Calculations on HfCl4 adsorbed on a full inhibitor layer of acetic acid (bound by AcOH + NH2* → C2H3O2* + NH3; 4.3 per nm²) on non-crystalline Si3N4 with 4.3 surface NH2 and 4.3 surface NH per square nanometer (lateral cell area: 1.16 nm²) with transition-state theory on optB88-vdW//r2SCAN+rVV10 (remark: not checked against measurements; one patch of a glass that a learned potential made; the slab has a lower form; with estimated vibrations) yield a Arrhenius activation energy of molecular desorption (250 °C) of 1.78 eV, a log10 of the rate constant of molecular desorption in s⁻¹ (150 °C) of -3.2, a log10 of the rate constant of molecular desorption in s⁻¹ (250 °C) of 0.9 and a log10 of the rate constant of molecular desorption in s⁻¹ (350 °C) of 3.6.

Calculations on bis(ethylbenzene)molybdenum adsorbed on amorphous Al2O3 with 7.2 OH per nm² (2.22 nm² cell) with transition-state theory on rev-vdW-DF2//r2SCAN+rVV10 (remark: not checked against measurements; one patch of a glass that a learned potential made; the slab has a lower form) yield a Arrhenius activation energy of molecular desorption (250 °C) of 0.84 eV, a log10 of the rate constant of molecular desorption in s⁻¹ (150 °C) of 8.1, a log10 of the rate constant of molecular desorption in s⁻¹ (250 °C) of 10.0, a log10 of the rate constant of molecular desorption in s⁻¹ (350 °C) of 11.3 and a log10 of the rate constant of molecular desorption in s⁻¹ (450 °C) of 12.2.

Calculations on Mo(CO)6 adsorbed on a full inhibitor layer of trimethylamine (bound by NMe3 → C3H8N* + ½ H2; 3.3 per nm²) on bare (110) face of molybdenum (lateral cell area: 1.54 nm²) with transition-state theory on optB88-vdW//r2SCAN+rVV10 (remark: not checked against measurements; it binds more strongly between the inhibitors; with estimated vibrations) yield a Arrhenius activation energy of molecular desorption (250 °C) of 0.56 eV, a log10 of the rate constant of molecular desorption in s⁻¹ (150 °C) of 9.7, a log10 of the rate constant of molecular desorption in s⁻¹ (250 °C) of 11.0 and a log10 of the rate constant of molecular desorption in s⁻¹ (350 °C) of 11.9.

Calculations on Mo(C6H6)2 adsorbed on a full inhibitor layer of (dimethylamino)trimethylsilane (bound by SiMe3(NMe2) + H* → SiC3H9* + C2H7N; 2.8 per nm²), less one molecule per cell, on amorphous SiO2 with 4.1 OH per 100 Å² of surface (lateral cell area: 1.45 nm²) with transition-state theory on HSE06-D3(BJ)//r2SCAN+rVV10 (remark: not checked against measurements; a structure isn't fully relaxed; one patch of a glass that a learned potential made; the slab has a lower form; with estimated vibrations) yield a Arrhenius activation energy of molecular desorption (250 °C) of 0.68 eV, a log10 of the rate constant of molecular desorption in s⁻¹ (150 °C) of 8.3, a log10 of the rate constant of molecular desorption in s⁻¹ (250 °C) of 9.9 and a log10 of the rate constant of molecular desorption in s⁻¹ (350 °C) of 10.9.

Calculations on bis(tert-butylimido)bis(dimethylamido)molybdenum adsorbed on a full inhibitor layer of ethanol (bound by EtOH → C2H5O* + ½ H2; 6.7 per nm²), less one molecule per cell, on bare W(110) (1.48 nm² cell) with transition-state theory on r2SCAN+rVV10 (remark: not checked against measurements; the reference layer relaxed to a lower form; with estimated vibrations) yield a Arrhenius activation energy of molecular desorption (250 °C) of 0.75 eV, a log10 of the prefactor of molecular desorption in s⁻¹ (250 °C) of 19.7, a log10 of the rate constant of molecular desorption in s⁻¹ (150 °C) of 10.7 and a log10 of the rate constant of molecular desorption in s⁻¹ (250 °C) of 12.5.

With transition-state theory on optB88-vdW//r2SCAN+rVV10, we obtain for tricarbonyl(1,3-cyclohexadiene)ruthenium adsorbed on a full inhibitor layer of bis(dimethylamino)dimethylsilane (bound by SiMe2(NMe2)2 → SiC6H17N2* + ½ H2; 1.9 per nm²), less one molecule per cell, on bare (0001) face of ruthenium (lateral cell area: 1.57 nm²) (remark: not checked against measurements; with estimated vibrations) a Arrhenius activation energy of molecular desorption (250 °C) of 3.06 eV, a log10 of the rate constant of molecular desorption in s⁻¹ (150 °C) of -15.6, a log10 of the rate constant of molecular desorption in s⁻¹ (250 °C) of -8.6 and a log10 of the rate constant of molecular desorption in s⁻¹ (350 °C) of -3.9.

With transition-state theory on r2SCAN+rVV10, we obtain for hexamethyldisilazane adsorbed on TiN (100), bare (lateral cell area: 1.16 nm²) (remark: not checked against measurements) a Arrhenius activation energy of molecular desorption (250 °C) of 0.91 eV, a log10 of the prefactor of molecular desorption in s⁻¹ (250 °C) of 18.7, a log10 of the rate constant of molecular desorption in s⁻¹ (150 °C) of 7.8, a log10 of the rate constant of molecular desorption in s⁻¹ (250 °C) of 9.9, a log10 of the rate constant of molecular desorption in s⁻¹ (350 °C) of 11.3 and a log10 of the rate constant of molecular desorption in s⁻¹ (450 °C) of 12.3.

With transition-state theory on HSE06-D3(BJ)//r2SCAN+rVV10, we obtain for trimethylindium adsorbed on amorphous HfO2 with 6.7 OH per 100 Å² of surface (lateral cell area: 1.19 nm²) (remark: not checked against measurements; one patch of a glass that a learned potential made) a Arrhenius activation energy of molecular desorption (250 °C) of 1.27 eV, a log10 of the rate constant of molecular desorption in s⁻¹ (150 °C) of 3.1, a log10 of the rate constant of molecular desorption in s⁻¹ (250 °C) of 6.0, a log10 of the rate constant of molecular desorption in s⁻¹ (350 °C) of 8.0 and a log10 of the rate constant of molecular desorption in s⁻¹ (450 °C) of 9.4.

With transition-state theory on HSE06-D3(BJ)//r2SCAN+rVV10, we obtain for (1,3-cyclohexadiene)(p-cymene)ruthenium adsorbed on amorphous TiO2 with 4.1 OH per 100 Å² of surface (lateral cell area: 1.46 nm²) (remark: not checked against measurements; one patch of a glass that a learned potential made) a Arrhenius activation energy of molecular desorption (250 °C) of 1.43 eV, a log10 of the rate constant of molecular desorption in s⁻¹ (150 °C) of 1.5, a log10 of the rate constant of molecular desorption in s⁻¹ (250 °C) of 4.8, a log10 of the rate constant of molecular desorption in s⁻¹ (350 °C) of 7.0 and a log10 of the rate constant of molecular desorption in s⁻¹ (450 °C) of 8.6.